* BiInO3 in Pna21: HSEsol calculated least direct gap 4.31 eV, density 8.99 g/cm³, energy above competing phases 34 meV/atom
* SrCaIn4Sb2As2 in P21/m: HSE06+D3 calculated least direct gap 0.47 eV, energy above competing phases 18 meV/atom
* Ag2ZnSiTe4 in I-42m, tetragonal: HSE06 hybrid DFT calculated least direct gap 0.96 eV, density 5.64 g/cm³, energy above competing phases 15 meV/atom
* CaGa2N2 in R-3m, rhombohedral: HSE06 hybrid DFT calculated least direct gap 2.35 eV, calculated band gap with spin-orbit coupling 2.35 eV
* H3PO2 in C2, monoclinic: HSE06 hybrid DFT calculated least direct gap 7.59 eV
* Mo4SiO8 in F-43m, cubic: r2SCANh calculated least direct gap 2.14 eV, calculated band gap with spin-orbit coupling 1.79 eV, density 6.46 g/cm³
* Ho6RuO12 in R-3, rhombohedral: HSE06 hybrid DFT (remark: 4f levels left out) calculated least direct gap 1.00 eV
* Sr3Nb3Mo4S14F3 in P1, triclinic: HSE06 hybrid DFT calculated least direct gap 1.80 eV
* GaTeBr in Pmn21, orthorhombic: HSE06+D3 calculated least direct gap 2.71 eV, density 4.98 g/cm³, energy above competing phases 25 meV/atom; vs lab value: GaTeBr (phase not stated): density 4.83 g/cm³
* BiScTe3 in Pnma, orthorhombic: HSE06+D3 calculated least direct gap 1.21 eV, density 6.89 g/cm³, energy above competing phases 37 meV/atom
* NF3 in P-3, trigonal: HSE06 hybrid DFT calculated least direct gap 9.17 eV
* Sn2SbTe2 in R3m, rhombohedral: HSE06 hybrid DFT calculated least direct gap 0.18 eV
* Cd2GaSbS2 in Cmc21: HSE06 hybrid DFT calculated least direct gap 0.83 eV, calculated band gap with spin-orbit coupling 0.76 eV
* BaGe2O5 in Cmce, orthorhombic: HSE06 hybrid DFT calculated least direct gap 3.91 eV, calculated band gap with spin-orbit coupling 3.91 eV
* YMg5Al9C10 in Cm, monoclinic: r2SCANh calculated least direct gap 2.32 eV, calculated band gap with spin-orbit coupling 2.21 eV, density 3.22 g/cm³, energy above competing phases 40 meV/atom
* Ga3N2O2F11 in C2/c: r2SCANh calculated least direct gap 4.70 eV, density 3.62 g/cm³, energy above competing phases -13 meV/atom
* Zn10Ge4Si5P16Te4 in I-4, tetragonal: r2SCANh calculated least direct gap 1.94 eV, calculated band gap with spin-orbit coupling 1.71 eV, density 4.27 g/cm³, energy above competing phases 38 meV/atom
* ordered BeGe0.5Si0.5N2 in Pc, monoclinic: HSE06 hybrid DFT calculated least direct gap 6.17 eV, calculated band gap with spin-orbit coupling 6.10 eV, density 4.17 g/cm³, energy above competing phases 3 meV/atom
* La4BiO4I in C2/m, monoclinic: r2SCAN meta-GGA calculated least direct gap 0.56 eV
* MgZn2N2 in Ibca, orthorhombic: HSE06 hybrid DFT calculated least direct gap 1.49 eV
* K4Zn7Sn6Sb10 in P-4: HSE06 hybrid DFT calculated least direct gap 0.76 eV, calculated band gap with spin-orbit coupling 0.31 eV, density 5.07 g/cm³, energy above competing phases 35 meV/atom
* YbBO3 in C2/c, monoclinic: HSE06 hybrid DFT calculated least direct gap 4.80 eV
* pyrite-type OsTe2: HSE06 hybrid DFT calculated least direct gap 0.55 eV
* Be2ClF7 in Ama2, orthorhombic: HSE06 hybrid DFT calculated least direct gap 5.71 eV
* InGa3As4 in P-43m: HSE06 hybrid DFT calculated least direct gap 0.92 eV; vs lab value: In0.25Ga0.75As (alloy, F-43m): band gap 1.18 eV (film, strained on GaAs, optical measurement)
* As2Te3 in P21/c, monoclinic: HSE06 hybrid DFT calculated least direct gap 1.06 eV; vs lab value: band gap 1.0 eV
* Tl2S3 in P63mc, hexagonal: HSE06 hybrid DFT calculated least direct gap 0.82 eV, calculated band gap with spin-orbit coupling 0.43 eV
* In2TiS5 in C2/m, monoclinic: r2SCAN+rVV10 calculated least direct gap 1.22 eV
* InAl2Sb3 in Imm2: HSE06 hybrid DFT calculated least direct gap 1.60 eV, calculated band gap with spin-orbit coupling 1.36 eV
* Ca7(CN2)3F8 in C2/m, monoclinic: r2SCANh calculated least direct gap 5.60 eV, density 2.72 g/cm³, energy above competing phases 29 meV/atom
* K2CuCdSiAs3 in Pm: HSE06 hybrid DFT calculated least direct gap 0.81 eV, calculated band gap with spin-orbit coupling 0.79 eV
* ordered LiBeAs0.5P0.5 in P4/nmm, tetragonal: HSE06 hybrid DFT calculated least direct gap 1.57 eV